Simulation summary

Ti₂Ga (P6₃/mmc, #194) / r2SCAN / calculated band-gap energy 0.0 eV
MgZnCd2Te4 (Pmm2), 1 + 1 superlattice / HSE06@PBE / calculated band-gap energy 2.0 eV
CdBr₂ (cadmium dibromide), 2D slab, parallel-stacked bilayer, Br on top of Br / LDA / bilayer E_bind per unit area 0.056 J m⁻²
Cs₂IBr (Pmmm, #47), (3+3) SL / PBEsol / calculated band-gap energy 3.7 eV
TaNbC₂ (P6̄m2, #187) / PBEsol (remark: doubtful: it includes the strain energy of another functional's geometry) / E_f -0.5 eV/atom
Na₂TaNbO₆ (R3, #146) / SevenNet-0 (machine-learned potential) / G_H 51.44 GPa / Hill Young's modulus E_H 133.7 GPa / elastic stiffness coefficient c11 199.2 GPa / elastic stiffness coefficient c12 70.42 GPa / elastic stiffness coefficient c13 69.25 GPa / elastic stiffness coefficient c33 184.6 GPa
Cs₂SnBr₃Cl₃ (R3m, #160), (1+1) SL / r2SCAN / E_f -1.7 eV/atom
GaSe, sheet, two layers, turned 180°, Se over a hollow / HSE06@PBE / calculated band-gap energy 2.2 eV
SnS₂ (stannic sulfide), 2D slab, two monolayers stacked with a 180° twist, sulfur above deeper-lying sulfur / PET-OMAD-S+D3(BJ) (machine-learned potential) / bilayer E_bind per unit area 0.465 J m⁻²
AlGaP2 (P-4m2), 1 + 1 superlattice / PBEsol / directional harmonic mean hole mass ⟨1/m_h*⟩⁻¹ 0.269 mₑ
AgAu (P4/nmm), 2 + 2 superlattice / PET-OMAD-S (machine-learned potential) / volume per atom 17 Å³ per atom
InGaPBi (P3m1, #156) / PBEsol / calculated density 6.264 g/cm³ / mean nearest-neighbour distance 2.580 Å / a 4.225 Å / unit-cell edge length c 7.279 Å / average bond length from Bi to its 4 closest atoms 2.807 Å
Y₂GaN₃ (P3̄m1, #164) / PBE / electron effective mass m* 0.34 mₑ
MgI₂ (magnesium diiodide), 2D slab, 2L, θ = 180°, I atop I / PBE+D3(BJ) / ionization potential 6.3 eV
CaLa (P4/mmm, #123), (1+1) SL / PBE+D3 / volume per atom 38 Å³ per atom
cubic SrTiO3 (Pm-3m) / PBE (remark: doubtful) / directional harmonic mean hole mass ⟨1/m_h*⟩⁻¹ 1.140 mₑ
CdMg3S4 (Cm) / WC / electron effective mass m* 0.22 mₑ
ScSbSeTe₂, 2D slab, parallel-stacked bilayer, Te on top of Te / vdW-DF2 (remark: doubtful: the smearing may have much effect on the result) / ionization potential 5.9 eV
TiMoS₄ (P6̄m2, #187) / rev-vdW-DF2 / E_f -1.2 eV/atom
InSe, sheet, two layers, turned 180°, Se over Se / optB86b-vdW / ionization potential 5.9 eV
CsCl-type LiAg / r2SCAN / E_f -0.2 eV/atom
CoNiGeSi (Pm, #6), (1+1) SL / rSCAN (remark: doubtful: it includes the strain energy of another functional's geometry) / E_f -0.3 eV/atom
GaAlAsP (Pmm2, #25), (3+3) SL / HSE06@PBE / calculated band-gap energy 2.0 eV
CuTaO₃ (R3̄c, #167) / PBE (remark: doubtful) / directional harmonic mean hole mass ⟨1/m_h*⟩⁻¹ 2.188 mₑ